Task: estimate the r2SCAN result for trigonal SrSnF6 (P312).
Answer: electron band mass 0.69 m_0

Q: What does r2SCAN give for MoRuIrO6 (P3m1) (+1% biaxial strain in the (0001) plane)?
A: The total magnetic moment per atom is 0.2 Bohr magnetons per atom.

Q: What does PBEsol give for Ta3Nb2Ag (P4/mmm)?
A: The C33 is 243.2 GPa, the C44 is 52.37 GPa, the Drude ħω_p (rms average over x, y and z) is 5.268 eV, the unscreened plasma energy in the basal plane is 5.855 eV, the unscreened plasma frequency along c is 3.833 eV and the bulk resistivity × MFP, directional mean is 8.710 10⁻¹⁶ Ω m².

Q: What does HSE03 give for tetragonal CaAgGeSi2 (I4mm)?
A: The calculated bandgap is 0.0 eV.

Task: estimate the vdW-DF3-opt1 result for trigonal Ca2Al2Se5 (P-3m1).
Answer: volume per atom 26 Å3/atom

Q: What does r2SCAN give for tetragonal NbCo2Ni (P4/mmm)?
A: The formation enthalpy is -0.1 eV per atom.

Task: estimate the PBEsol result for trigonal KMgAsCl6 (P312) (using the KMgSbCl6 cell parameters).
Answer: static k value 12

Q: What does PBEsol give for cubic MgScCo4 (F-43m)?
A: The formation enthalpy is -0.2 eV per atom.

Task: estimate the r2SCAN result for cubic ScZrRuPt (F-43m) ((001)-plane biaxial strain: +1%).
Answer: density of states N(E) averaged over approximately EF ± 0.2 eV 0.646 states/eV per atom, average vF 4.820 10⁵ m/s and average in-plane stress (tensile positive) -0.311 GPa

Q: What does PET-OMAD-S (machine-learned potential) give for orthorhombic GaAl2P2N (Imm2)?
A: The Debye temperature (elastic) is 517.1 K.

Q: What does PET-MAD-S 1.6 (machine-learned potential) give for monoclinic InAlTe3 (Cc)?
A: The bulk modulus is 22 GPa.

Task: estimate the PBEsol result for trigonal GeSi5C5Sn (P3m1) (at 5 gigapascals) (remark: without LO-TO splitting).
Answer: ω_max(Γ) 896 1/cm

Q: What does PBEsol give for cubic TaCr2Mn (F-43m) ((111)-plane biaxial strain: -1.2%)?
A: The density of states N(E) averaged over approximately EF ± 0.2 eV is 0.664 states/eV per atom, the average vF is 2.387 10⁵ m/s, the strain-induced change in total energy is 4.015 meV atom⁻¹ and the average in-plane stress (tensile positive) is -4.346 GPa.

Task: estimate the WC result for alpha-NaFeO2-type SrHfN2 ((0001) biaxial strain, ε∥ = +2%, ε⊥ = 0).
Answer: calculated lowest direct bandgap 0.883 eV

Task: estimate the r2SCAN result for tetragonal ZnZrNi2 (P4/mmm) (using the MgZrNi2 cell parameters) (remark: without LO-TO splitting).
Answer: ω_max(Γ) 174 1/cm

Task: estimate the N12 result for rhombohedral CaZnPH (R-3m).
Answer: calculated lowest direct bandgap 2.149 eV

Task: estimate the PBEsol result for MgSm2Y (P4mm).
Answer: a-axis lattice constant 3.696 Å, c-axis lattice parameter 8.980 Å, theoretical density 5.602 g cm⁻³ and average distance from each atom to its closest neighbor 3.352 Å

Q: What does HISS give for Zr2MoAg (P4/mmm)?
A: The density of states N(E) averaged over approximately EF ± 0.2 eV is 0.624 states/eV per atom and the average vF is 4.708 10⁵ m/s.

Task: estimate the r2SCAN result for ZrGe2C3 (Imm2).
Answer: hole effective mass mh* harmonically averaged over directions 0.660 m_0

Q: What does HSE06 give for tetragonal BaPt2Zn2 (I4/mmm)?
A: The formation enthalpy is -0.7 eV per atom.

Task: estimate the PBEsol+D3 result for chalcopyrite AuInTe2 (remark: without LO-TO splitting).
Answer: ω_max(Γ) 181 1/cm

Task: estimate the r2SCAN result for TiCrRu4Ir2 (Cmmm).
Answer: formation enthalpy -0.2 eV per atom

Q: What does evGW@r2SCAN give for CuBC4N4 (P-43m) (-1.6% biaxial strain in the (001) plane)?
A: The calculated bandgap is 6.3 eV.

Q: What does MACE-MPA-0 (machine-learned potential) give for orthorhombic Mg2PdO4 (Cmmm)?
A: The softest optical mode frequency at q = 0 (negative if unstable) is 129.3 1/cm.